Calculated properties

Crystal; Space group; Case; Functional; Calculated band gap Eg [eV]
TaNbNi intermetallic; #69; (110) surface plane, 4.2 Å thick; HSE12s; 0.00